Computed values

An ultrathin sheet of monoclinic ZrPtS2Se2 [Pm] (1-layer slab) was studied in PBE+D3(BJ), where its avg. NN distance rNN equals 2.482 Å, its out-of-plane distance between the outermost atoms equals 3.344 Å, its a equals 3.654 Å and its cell length b equals 5.960 Å.

Within DFT (PBE), a B dopant on a C site (site 1 of 6) in trigonal SnSi5C6 [P3m1] (1-in-18 replacement) (remark: doubtful) is found to have a net magnetic moment of the simulation cell (spin only) of 0.183 μ_B and a highest spin magnetic moment among all atomic sites of 0.015 μ_B.

The (111) surface of NiSi2 [Fm-3m] (9.4 Å film) was studied in DFT (LDA), where its density of states N(E) averaged over approximately EF ± 0.2 eV equals 0.371 states/eV per atom.

tetragonal lithium scandium oxide (LiScO2) [P41212] was studied in DFT (LDA), where its computed bandgap energy equals 4.18 eV.

Within GLLB-SC, the (010) surface of Ga3AlP3As [Cm] (3.9 Å film) is found to have a computed bandgap energy of 3.24 eV.

Within r2SCAN+D3(BJ), an ultrathin sheet of orthorhombic Mo2SSe3 [Pmn21] (1-layer slab) is found to have a ΔHf of -0.74 eV per atom.

BaSr3Pb4 [Cm] was studied in DFT (PBE), where its volume equals 38.7 A^3/atom.

A neutral native Al interstitial in monoclinic intermetallic SrCaZr2Al8 [Cm] (relative to the pure elements, supercell of 36 atoms) was studied in PET-OMAD-S (machine-learned potential), where its E_f equals 3.16 eV.

Within DFT (PBE), the (11-20) surface of NiAuSn2 [P-3m1] (8.4 Å film) is found to have an avg. NN distance rNN of 2.616 Å, a geometric slab thickness excluding atomic radii of 6.373 Å and a shortest interatomic distance of 2.573 Å.

Within DFT (LDA), the orthorhombic Ni4As3Bi (100) surface [Imm2] (9.2 Å thick film) is found to have a density of states N(E) averaged over approximately EF ± 0.2 eV of 0.466 states/eV per atom.

Within vdW-DF-C09, BaSrZrTiO6 [Pmm2] (remark: doubtful: the cell and its end members may not have kept one structure) is found to have a mixing enthalpy with respect to P4mm Ba2ZrTiO6 and P4mm Sr2ZrTiO6 of 3.263 meV/atom.

Within DFT (PBEsol), tetragonal intermetallic Ag2NiSn [P4/nmm] is found to have a volume of 16.1 A^3/atom.

Au2As3 [C2/m] was studied in DFT (LDA) (remark: doubtful: it includes the strain energy of another functional's geometry), where its ΔHf equals 0.05 eV per atom.

Neutral antisite S on the Re sublattice in rhombohedral MoRe3S4Te4 [R3m] (48-atom host supercell) was studied in DFT (r2SCAN), where its average nearest-neighbor outward relaxation at the defect site equals -0.132 Å and its maximum host-atom displacement Δr_max equals 0.226 Å.

A Fe dopant on an Os site in orthorhombic OsB2 [Pmmn] (1-in-8 replacement) was studied in DFT (r2SCAN), where its density of states N(E) averaged over approximately EF ± 0.4 eV equals 0.235 states/eV per atom.

NbMo3Se8 [Pmm2] was studied in r2SCAN+D3(BJ), where its theoretical density equals 6.745 g/cm3, its avg. NN distance rNN equals 2.536 Å, its a equals 3.343 Å, its cell length b equals 12.87 Å, its unit-cell parameter c equals 5.794 Å and its average nearest-neighbor distance around Mo (CN = 6) equals 2.534 Å.

Within GFN1-xTB (tight binding), orthorhombic InGa3P2As2 [Fmm2] is found to have a volume of 23.6 A^3/atom.

Within PET-OMAD-S (machine-learned potential), AlB3N4 [P-43m] is found to have a ΔHf of -1.11 eV per atom.

Within WC, Ru2Ir2CuAl3 [I-4m2] (remark: doubtful: it includes the strain energy of another functional's geometry) is found to have a ΔHf of -0.53 eV per atom.

A neutral O vacancy (site 2 of 4) in GeSi3O8 [P2/m] (48-atom cell, from the pure elements) was studied in DFT (PBE), where its E_f equals 3.96 eV.

Within DFT (PBE), a Zr dopant on a Ti site (site 1 of 2) in trigonal TiSiC2 [P3m1] (1-in-8 replacement) is found to have an a of 3.227 Å, a unit-cell parameter c of 10.67 Å, an average distance from the dopant site to its 4 nearest neighbors of 2.132 Å and a relative change in volume per atom of 1.637 %.

orthorhombic yttrium scandium aluminum nitride (YSc3Al2N6) [Pmm2] was studied in PET-OMat-S (machine-learned potential), where its frequency of the highest optical mode at Γ in the computed cell equals 705.9 cm⁻¹.

A Zn dopant on a Li site (site 2 of 2) in monoclinic Li4GeSiS6 [Cm] (1-in-12 replacement) was studied in LDA+U, where its net magnetic moment of the simulation cell (spin only) equals 0.999 μ_B and its highest spin magnetic moment among all atomic sites equals 0.219 μ_B.

the monoclinic Sc2TiSiO7 (010) surface [Cm] (8.7 Å thick film) was studied in DFT (r2SCAN), where its surface energy per unit area equals 1.38 J m⁻².

An ultrathin sheet of trigonal indium gallium sulfide (InGaS2) [P-3m1] (N = 2 layers) was studied in PBE+D3(BJ) (remark: doubtful), where its E_vac − E_CBM equals 4.85 eV.

tetragonal intermetallic MoWPt3Au3 [I4mm] was studied in MACE-MPA-0 (machine-learned potential), where its volume equals 16.7 A^3/atom.

Within DFT (PBEsol), neutral antisite Si on the Sn sublattice (next to 3 Ge and 1 Si) in trigonal Si3GeSn2 [P3m1] (24-atom host supercell) is found to have a density of states N(E) averaged over approximately EF ± 0.4 eV of 0.076 states/eV per atom.

When SnO (P4/nmm) is measured, the ionisation energy is 4.65 eV (film, p-type, measured in air, photoelectron spectroscopy in air). An ultrathin sheet of tetragonal SnO (N = 4 layers) was studied in PBE+D3, where its ionization potential (IP) equals 4.18 eV.

An ultrathin sheet of monoclinic magnesium tin oxide (MgSn5O6) [Cm] (N = 2 layers) was studied in r2SCAN+rVV10, where its computed minimum direct energy gap equals 1.788 eV.

Within DFT (PBEsol), a neutral O vacancy (next to 1 Ga and 3 In) in In2GaAlO6 [P-6m2] (30-atom cell) is found to have a computed maximum bandgap in the neighbourhood of the Fermi energy of 0.506 eV and a computed energy of the lowest unoccupied state relative to the highest occupied state of 0.272 eV.

the hcp Ir (10-10) surface (14.1 Å thick film) was studied in DFT (r2SCAN), where its density of states N(E) averaged over approximately EF ± 0.2 eV equals 1.264 states/eV per atom.

Within DFT (PBE), the rhombohedral PdCoOSe (11-20) surface [R3m] (6.3 Å thick film) is found to have an avg. NN distance rNN of 1.987 Å, a geometric slab thickness excluding atomic radii of 5.198 Å and a shortest interatomic distance of 1.789 Å.